DFT results

## Sb5ScSe6Te3 (space group Cm, No. 8)
r2SCAN+D3(BJ) results
harmonic average of the effective mass of holes over crystal directions: 0.266 m0

## wurtzite AlN (space group P63mc)
DD-RSH-CAM results
calculated largest gap near E_F: 6.508 eV
calculated electronic gap between occupied and empty levels: 6.508 eV
experimental value: band gap = 6.2 eV (adamantine, 300 K)

## Cu4S3Tl (space group P4/mmm, No. 123), neutral Cu self-interstitial (Cu_i), 32-atom simulation cell
r2SCAN results
average DOS within approximately ±0.4 eV of the Fermi level: 0.421 states/eV per atom

## AlPt9Sn2 (space group P4/mmm, No. 123), Pt-site Ni (Ni_Pt) (site 3 of 4), site fraction 1/36
PBEsol results
average DOS within approximately ±0.4 eV of the Fermi level: 0.418 states/eV per atom

## BaHg2 (space group Imma, No. 74), Hg-site Au (Au_Hg), site fraction 1/16
MS1 results
average DOS within approximately ±0.4 eV of the Fermi level: 0.688 states/eV per atom

## AgCdGaTe3 (space group Cm, No. 8), (010) face, slab thickness = 8.9 Å
r2SCAN+D3(BJ) results
calculated VBM–CBM gap: 1.7 eV

## ordered Cd0.2Zn0.8Te (space group I-4, No. 82)
PBEsol results
min. optical phonon freq. at Γ (imag. as negative): 53.51 cm⁻¹

## CrHfN3Ti (space group P3m1, No. 156), (11-20) face, slab thickness = 4.6 Å
PBEsol results
remark: not the ground state
work function: 3.8 eV

## Ti8C3N4 (space group C2/m), Si substituting for C (site 2 of 2), 1 in 6
PBEsol results
average DOS within approximately ±0.4 eV of the Fermi level: 0.364 states/eV per atom

## indium bismuthide (space group P6_3mc, No. 186)
SOGGA results
average DOS within approximately ±0.2 eV of the Fermi level: 0.058 states/eV per atom

## Al2As3In4P3 (space group P3m1, No. 156), Al-site Si (Si_Al) (site 1 of 2), site fraction 1/8
r2SCAN results
remark: doubtful: the moment doesn't fit the electron count, so bands are partly filled on this k-mesh
calculated largest gap near E_F: 0.360 eV
calculated electronic gap between occupied and empty levels: 0.000 eV

## Ba3NbFe2O9 (space group P-3m1), Mn substituting for Fe, 1 in 4
PBEsol+DMFT results
maximum long-time d-shell magnetic moment in the paramagnetic phase: 4.627 μB
max. d-shell μ_inst: 4.665 μB

## Ca2Ir4P3Zn (space group P-4m2, No. 115), neutral vacant Ir site (Vac_Ir) (site 3 of 3), 30-atom cell, chemical potentials of the pure elements
HSE06 results
remark: doubtful: it includes the strain energy of another functional's geometry
E_f: 0.1 eV

## Cd2HgSe2Te (space group Imm2, No. 44), (100) face, slab thickness = 11.0 Å
HSE06 results
valence band maximum below the vacuum level: 5.7 eV

## C2MoSc (space group P6_3/mmc, No. 194), (11-20) face, slab thickness = 4.7 Å
r2SCAN results
calculated VBM–CBM gap: 0.0 eV

## Cu4NaS3Se (space group P3m1, No. 156)
PBEsol results
cell volume per atom: 17 Å3/atom